Calculated properties

Calculations on trigonal BrCdLiS (P3m1, #156) with GGA-PBEsol yield a formation enthalpy of -1.10 eV per atom.
With r2SCAN meta-GGA, we obtain for tetragonal Ag2MgSe4Sn (I-42m, #121) (under biaxial strain of +0.5% in the (100) plane) a total energy per atom referenced to zero strain of 0.155 meV/atom and a direction-averaged in-plane stress σip (positive for tension) of 0.180 GPa.
With r²SCAN+D3(BJ), we obtain for SrHgAsI (R-3m) a lowest Γ-point phonon frequency excluding acoustic modes (imaginary reported as negative) of 15.75 cm⁻¹.
With AM05, we obtain for Ni4AgSb (C2/m) an electronic density of states near the Fermi level (within about 0.2 eV) of 0.865 states/eV per atom.